Calculated properties

WNbSe₄ (No. 187), Sb_W center, substituted fraction x = 1/4 by r²SCAN+rVV10 (remark: doubtful: the cells may differ in a second way, such as a distortion that only some of them made, so their differences needn't come from the stated change) → substitution energy 3.6 eV